At the HSE06 hybrid DFT level, substitutional Li on the Ni site in delta-Ni<sub>2</sub>Al<sub>3</sub> (sublattice concentration 1/12) shows an electronic density of states near the Fermi level (within about 0.4 eV) of 0.223 states/eV per atom.
According to GGA-PBEsol, a neutral Zr vacancy (site 1 of 3) in Zr<sub>5</sub>C<sub>4</sub>N (C2/m, monoclinic) (30-atom host supercell) (remark: doubtful: it relaxed to a cell whose proportions differ from the given one's by over 8%) has an electronic density of states near the Fermi level (within about 0.4 eV) of 0.352 states/eV per atom.
At the HSE06 hybrid DFT level, neutral antisite Sc on the Au sublattice in Zn<sub>3</sub>Au<sub>4</sub>Sc (P4/mmm, tetragonal) (32-atom host supercell) shows an electronic density of states near the Fermi level (within about 0.4 eV) of 0.304 states/eV per atom.
At the GGA-PBEsol level, a neutral Ba vacancy in TiBaH<sub>4</sub> (R-3m, rhombohedral) (42-atom host supercell) shows an electronic density of states near the Fermi level (within about 0.4 eV) of 0.159 states/eV per atom.
At the optB86b-vdW level, substitutional Pd on the Cu site in Cu<sub>4</sub>RhTa (F-43m, cubic) (doped with 25% palladium) shows an electronic density of states near the Fermi level (within about 0.4 eV) of 0.564 states/eV per atom.
At the AM05 level, neutral antisite Co on the Ru sublattice (site 2 of 3) in CoRu<sub>5</sub>Sc<sub>6</sub> (Immm, orthorhombic) (24-atom host supercell) shows an electronic density of states near the Fermi level (within about 0.4 eV) of 0.969 states/eV per atom.
According to GGA-PBEsol, neutral antisite Ir on the Si sublattice (next to 8 Ru) in IrRu<sub>7</sub>Si<sub>8</sub> (Fmmm, orthorhombic) (32-atom host supercell) (remark: doubtful) has an electronic density of states near the Fermi level (within about 0.4 eV) of 0.412 states/eV per atom.
At the AM05 level, substitutional As on the Sn site in Sn<sub>2</sub>AlLa<sub>9</sub> (P4/mmm, tetragonal) (sublattice concentration 1/4) shows an electronic density of states near the Fermi level (within about 0.4 eV) of 1.208 states/eV per atom.
At the optB88-vdW level, substitutional Ni on the Co site in B2 AlCo (sublattice concentration 1/16) shows an electronic density of states near the Fermi level (within about 0.4 eV) of 0.513 states/eV per atom.
According to HSE06 hybrid DFT, Al<sub>4</sub>MoNb<sub>3</sub> (I4mm, tetragonal) has an electronic density of states near the Fermi level (within about 0.4 eV) of 0.472 states/eV per atom and an energy relative to the composition-weighted average of MoAl and NbAl in their P4/nmm forms of 4.824 meV per atom.
At the GGA-PBEsol level, a neutral Au vacancy (site 2 of 3) in HfAu5 (C2/m) (36-atom cell) shows an electronic density of states near the Fermi level (within about 0.4 eV) of 0.437 states/eV per atom.
At the r2SCAN meta-GGA level, SnRhLa (P31m, trigonal) shows an electronic density of states near the Fermi level (within about 0.4 eV) of 0.589 states/eV per atom.
According to GGA-PBEsol, substitutional Co on the Ni site in Al<sub>8</sub>NiZr<sub>2</sub> (P4/mmm, tetragonal) (sublattice concentration 1/4) has an electronic density of states near the Fermi level (within about 0.4 eV) of 0.380 states/eV per atom.
According to HSE06 hybrid DFT, a neutral Mo vacancy in MoZrSeTe<sub>3</sub> (P3m1, trigonal) (24-atom host supercell) has an electronic density of states near the Fermi level (within about 0.4 eV) of 0.409 states/eV per atom.
According to MGGAC, a neutral Zn vacancy (site 1 of 2) in BiZn<sub>3</sub>Pd<sub>12</sub> (P4/mmm, tetragonal) (32-atom host supercell) has an electronic density of states near the Fermi level (within about 0.4 eV) of 0.730 states/eV per atom.
According to GGA-PBEsol, a neutral O vacancy (next to 1 Ir) in IrK<sub>2</sub>O<sub>4</sub> (C2/m, monoclinic) (28-atom host supercell) has an electronic density of states near the Fermi level (within about 0.4 eV) of 0.444 states/eV per atom, a spin polarisation near the Fermi level of 44.46 % and a total spin moment per cell of 3.976 Bohr magnetons.